MgFe3AlZrO9 (space group P3c1, #158)
functional: DFT-HSE06
calculated bandgap energy: 2.99 eV

Sb4Te2S (space group R-3m, #166)
functional: vdW-DF3-opt2
crystal density: 6.12 g/cm3
energy relative to competing phases: 10 meV per atom
N(EF): 0.02 per eV per atom

PAt3O4 (space group Fdd2, #43)
functional: r2SCAN+rVV10
heat of formation: -1.03 eV/atom

La2VTe4 (space group C2/m, #12)
functional: r2SCAN+rVV10
calculated bandgap energy: 0.00 eV

ZrCoPdIn (space group F-43m, #216), double counting: fixed, bands: r2scan, kelvin: 600
functional: r2SCAN+DMFT at 600 K with a fixed double counting, paramagnetic
DMFT bandgap Eg in the PM phase: 0.0 eV
maximum persistent local magnetic moment along one axis in the paramagnetic state (DMFT): 0.90 μB
largest instantaneous local magnetic moment along one axis from DMFT: 1.55 μB

Mn5SiO12 (space group Cmmm, #65), (310)-oriented surface
functional: r2SCAN+U
E_surf: 1.46 J/m^2

Li7Zr2O9 (space group Cm, #8)
functional: r2SCAN+rVV10
magnetization M: 0.00 Bohr magnetons per atom

Cu6Co2Al5Se12 (space group P-4m2, #115)
functional: DFT-PBEsol
crystal density: 5.21 g/cm3
energy relative to competing phases: 58 meV per atom
N(EF): 0.17 per eV per atom

Cs5Ag5ZnAs4 (space group P21/m)
functional: r2SCAN+rVV10
average volume per atom: 34.4 Å³/atom

Rb3Cr2Se4 (space group C2/c, #15)
functional: r2SCAN+rVV10
heat of formation: -1.03 eV/atom

NaCaBiO4 (space group Pnma)
functional: DFT-HSE06
heat of formation: -1.71 eV/atom

TiAsO3 (space group C2, #5)
functional: r2SCAN+U+rVV10
average volume per atom: 13.5 Å³/atom